DFT results

| crystal | symmetry | case | method | remark | result |
|---|---|---|---|---|---|
| Sr-Ag-Ga-Sn compound SrAg$_{2}$GaSn | Imm2 | (010) facet, d$_{slab}$ = 4.5 Å | HSE06 | - | density of states within about 0.2 eV of the Fermi level 0.441 states/eV per atom |
| Rh-Sn compound Rh$_{8}$Sn | I4/mmm | (100) facet, d$_{slab}$ = 8.1 Å | LDA | - | density of states within about 0.2 eV of the Fermi level 1.793 states/eV per atom |
| B2 TiRu | - | In at the Ti position (In$_{Ti}$), 1-in-16 replacement | GAM | doubtful: it includes the strain energy of another functional's geometry | substitution energy 1.20 eV |
| La3InO3 | C2/m | - | LDA | doubtful | density of states within about 0.4 eV of the Fermi level 0.285 states/eV per atom |
| cadmium mercury zinc sulfide (Cd$_{5}$Hg$_{2}$ZnS$_{8}$) | P1 | - | evGW0@r2SCAN | - | theoretical widest gap near the Fermi level 1.548 eV; theoretical gap between filled and empty levels 1.548 eV |
| Ba-Pd-Ga compound BaPd$_{3}$Ga$_{4}$ | P4/mmm | neutral interstitial Ba (Ba$_{i}$), supercell of 32 atoms | LDA | - | density of states within about 0.4 eV of the Fermi level 0.466 states/eV per atom |
| lanthanum manganese iridium silicide (La$_{2}$MnIr$_{3}$Si$_{4}$) | C222 | Al at the Si position (Al$_{Si}$) (site 3 of 3), 1-in-12 replacement | PBEsol+DMFT | - | largest lasting moment of a d shell in the paramagnet 2.726 μB; largest instantaneous moment of a d shell 3.081 μB |
| zircon GdVO$_{4}$ | - | Lu at the Gd position (Lu$_{Gd}$), 1-in-6 replacement | PBEsol | - | lattice constant a 7.158 Å; lattice constant c 6.272 Å; mean distance from the doped site to its 8 nearest neighbours 2.340 Å; change in volume per atom -1.121 % |
| Ru-Co-Al compound RuCo$_{2}$Al | Fm$\bar{3}$m | - | PET-OMat-S (machine-learned potential) | - | formation energy -0.14 eV per atom |
| In$_{2}$Ga$_{3}$P$_{4}$As | Cm | neutral vacancy on the In sublattice (V$_{In}$) (next to 3 As and 1 P), supercell of 30 atoms | PBEsol | - | theoretical gap between filled and empty levels 0.000 eV |
| Ir-Co-Ni compound IrCo$_{3}$Ni$_{2}$ | P3m1 | (11$\bar{2}$0) facet, d$_{slab}$ = 6.4 Å | HISS | - | density of states within about 0.2 eV of the Fermi level 0.171 states/eV per atom; spin polarisation near the Fermi level 23.40 % |
| barium molybdenum oxide (Ba$_{2}$MoO$_{4}$) | I4/mmm | - | r2SCAN | - | lattice constant a 3.989 Å; lattice constant c 13.63 Å |
| Hf3WAl8 | R3m | Pb substituting for Al (site 2 of 4), 1 in 32 | r2SCAN | - | substitution energy 2.85 eV |
| zirconium tantalum germanide (Zr$_{3}$Ta$_{2}$Ge$_{3}$) | P6$_{3}$/mcm | - | PBEsol | - | density of states within about 0.4 eV of the Fermi level 0.595 states/eV per atom |
| Y-Sc-Au compound Y$_{2}$ScAu$_{2}$ | P4/mbm | - | r2SCAN | - | density of states within about 0.4 eV of the Fermi level 1.135 states/eV per atom |
| titanium molybdenum carbide (Ti$_{2}$MoC$_{3}$) | Pnma | - | PET-OMat-S (machine-learned potential) | - | shear modulus (Hill average) 181.9 GPa; Young's modulus (Hill average) 446.3 GPa; Poisson's ratio (Hill average) 0.227; longitudinal speed of sound in a polycrystal 9.135 km/s; transverse speed of sound in a polycrystal 5.432 km/s; elastic Debye temperature 825.1 K |